First-principles data

formula & system & method & remark & result \\
\hline
amorphous SiO2 with 4.1 OH per nm² & reaction C6H15Si* + H2O → C6H16OSi + H* at a full inhibitor layer of butyl(dimethylamino)dimethylsilane (bound by SiMe2(nBu)(NMe2) + H* → SiC6H15* + C2H7N; 2.1 per nm²), 1.45 nm² cell & r2SCAN+rVV10 & one patch of a glass that a learned potential made; the slab has a lower form & r(H–O) for the bond formed, product structure 0.96 angstrom \\
β-Si$_{3}$N$_{4}$(0001) (surface coverage per nm²: 6.0 Cl, 6.0 NH) & reaction N-H* + RuO4 → N-RuO3(OH)*, 1.50 nm² cell & r2SCAN+rVV10 & - & r(H–O) for the bond formed, product structure 0.98 angstrom; r(Ru–N) for the bond formed, product structure 2.37 angstrom \\
W(110), with half a layer of O in threefold hollows (2×1) & reaction Ru(EtCp)2 → C14H17Ru* + H* (by C-H scission, with the H going to the surface's O; Ru(EtCp)2 = bis(ethylcyclopentadienyl)ruthenium), 1.13 nm² cell & r2SCAN+rVV10 & - & r(H–O) for the bond formed, product structure 1.02 angstrom \\
a-HfO$_{2}$ (6.7 OH/nm²) & reaction O-H* + acetone → O-(acetone·H)*, 1.19 nm² cell & r2SCAN+rVV10 & includes a surface proton's move; one patch of a glass that a learned potential made & r(H–O) for the bond formed, product structure 0.99 angstrom; r(C–O) for the bond formed, product structure 1.47 angstrom \\